Calculated properties

When Ni5SiAs in P4/mmm is calculated with r2SCAN, the C11 is 288 GPa, the C12 is 133 GPa, the C13 is 181 GPa, the C33 is 245 GPa, the C44 is 107 GPa and the C66 is 79.6 GPa.
When CsNaTe in P4/nmm is calculated with r2SCAN+rVV10, the rigidity modulus is 7.4 GPa, the Young modulus is 19.6 GPa, the transverse contraction ratio is 0.31, the crystallographic density Dx is 3.97 g/cm^3, the bulk modulus under hydrostatic loading is 17.5 GPa and the AU is 1.1.
When Zn2In2F7 in C2/m is calculated with r2SCAN, the avg. Bader vol. (Zn) is 9.2 Å³, the avg. Bader vol. (In) is 18.9 Å³ and the avg. Bader vol. (F) is 13.1 Å³.
When ScTi2GaC in P4/mmm is calculated with r2SCAN, the incompressibility is 141 GPa.
When LaRuRhSi2 in I-4m2 is calculated with r2SCAN, the ωp is 4.24 eV, the square root of the mean-square Fermi velocity is 5.00 ×10⁵ m/s, the ρλ is 15.5 ×10⁻¹⁶ Ω m², the lowest plasma frequency ωp is 3.39 eV, the ωp,max is 5.57 eV and the product of bulk resistivity and mean free path (ρ0λ) along the optimal axis is 9.32 ×10⁻¹⁶ Ω m².
When LaMn2C2 in Fddd is calculated with r2SCAN, the avg. Bader vol. (La) is 19.7 Å³, the avg. Bader vol. (Mn) is 10.1 Å³ and the avg. Bader vol. (C) is 12.7 Å³.
When wadeite-type Rb2SnSi3O9 is calculated with r2SCAN shifted to the HSE06 gap, the optical absorption edge at 1 μm⁻¹ (direct transitions only) is 7.08 eV, the theoretical E_onset − Eg is 1.14 eV, the optical absorption edge at 10 μm⁻¹ (direct transitions only) is 7.54 eV, the direct-transition absorption coefficient α(589 nm) is 0.00 per μm and the ideal solar cell efficiency for a 0.5 μm thick absorber with direct absorption only is 0.0 %.
We ran r2SCAN on Li10ZnP4S16 in P1 and found that its number of electrons in occupied 3d states per Zn atom is 10, its occupied Zn 3d band center relative to the valence band maximum is -6.15 eV, its number of electrons in occupied 3p states per P atom is 2.8, its number of electrons in occupied 3p states per S atom is 4.8 and its occupied S 3p band center relative to the valence band maximum is -1.98 eV.
When Co8RuSe8 in Fm-3m is calculated with HSE06, the theoretical band gap is 0.0 eV.
We ran r2SCAN+rVV10 shifted to the HSE06 gap on C19H16N2OS in P1 and found that its optical absorption edge at 1 μm⁻¹ (direct transitions only) is 3.34 eV, its theoretical E_onset − Eg is 0.52 eV, its optical absorption edge at 10 μm⁻¹ (direct transitions only) is 3.42 eV, its direct-transition absorption coefficient α(589 nm) is 0.00 per μm and its ideal solar cell efficiency for a 0.5 μm thick absorber with direct absorption only is 3.2 %.
When Zr2Ti5Co2Rh in P4/mbm is calculated with r2SCAN, the ωp is 2.42 eV, the square root of the mean-square Fermi velocity is 1.96 ×10⁵ m/s, the ρλ is 18.7 ×10⁻¹⁶ Ω m², the lowest plasma frequency ωp is 1.87 eV, the ωp,max is 3.25 eV and the product of bulk resistivity and mean free path (ρ0λ) along the optimal axis is 11.3 ×10⁻¹⁶ Ω m².
When Nb4GaGe in P4/mcc is calculated with r2SCAN, the number of electrons in occupied 4s states per Ge atom is 1.2, the band center ε_4s − EF of occupied Ge states is -9.84 eV, the number of electrons in occupied 4p states per Ge atom is 2.8 and the band center ε_4p − EF of occupied Ge states is -3.94 eV.